At the DFT-LDA level, a (0001)-oriented rhombohedral elemental antimony surface (14.7 Å film) (remark: doubtful: it includes the strain energy of another functional's geometry) shows a γ_surf of 0.4 J/m^2.
According to SevenNet-l3i5 (machine-learned potential), a (010)-oriented orthorhombic dinickel germanide surface (5.7 Å film) has a γ_surf of 1.4 J/m^2.
According to SevenNet-0+D3(BJ) (machine-learned potential), a (001)-oriented B1 lithium fluoride surface (9.8 Å film) has a γ_surf of 0.6 J/m^2. As measured, LiF (Fm-3m) has a surface energy of 0.34 J/m² (experimental).
At the WC level, a (010)-oriented CrB-type zirconium monosilicide surface (14.9 Å film) (remark: doubtful: it includes the strain energy of another functional's geometry) shows a γ_surf of 2.2 J/m^2.
According to DFT-LDA, a (010)-oriented TaNSe surface (#14) (8.6 Å film) has a γ_surf of 1.1 J/m^2.
At the DFT (PBE) level, the (001) surface of Sr2PdO3 (Immm) (12.7 Å film) (remark: doubtful: it includes the strain energy of another functional's geometry) shows a γ_surf of 0.6 J/m^2.
At the DFT (PBEsol) level, a (010)-oriented CoNiSi2 surface (#26) (5.8 Å film) shows a γ_surf of 3.3 J/m^2.
According to r2SCAN+D3(BJ)-ATM, a (100)-oriented Sr2ZrTiO6 surface (#87) (5.6 Å film) has a γ_surf of 1.2 J/m^2.
According to DFT (PBE), a (10-10) slab of fully lithiated graphite (LiC6) (3.7 Å film) has a γ_surf of 3.5 J/m^2.
According to PET-OMat-S (machine-learned potential), the (010) surface of NbWMoC3 (Amm2) (7.4 Å film) has a γ_surf of 3.1 J/m^2.
At the PET-OMat-S (machine-learned potential) level, a (010)-oriented RhMnS4 surface (#14) (8.2 Å film) shows a γ_surf of 0.8 J/m^2.
At the DFT-LDA level, the (100) surface of rutile SnO2 (P42/mnm) (11.9 Å film) (remark: doubtful: it includes the strain energy of another functional's geometry) shows a γ_surf of 1.6 J/m^2.
At the r2SCAN+rVV10 level, the (010) surface of FeB4 (Pnnm) (5.3 Å film) (remark: doubtful: it includes the strain energy of another functional's geometry) shows a γ_surf of 4.1 J/m^2.
At the DFT (PBEsol) level, a (11-20)-oriented Cd2SeTe surface (#156) (4.4 Å film) shows a γ_surf of 0.2 J/m^2.
At the r2SCAN+SOC level, the (110) surface of LaPt2Si2 (P4/nmm) (8.5 Å film) (remark: doubtful: it includes the strain energy of another functional's geometry) shows a γ_surf of 1.3 J/m^2.
At the PBE+D4 level, a (0001) slab of quartz (silicon(IV) oxide) (#154) (5.5 Å film) (remark: doubtful: it includes the strain energy of another functional's geometry) shows a γ_surf of 2.4 J/m^2. Experiment gives SiO2 (quartz, P3121) a mean surface energy of 0.78 J/m² (powder).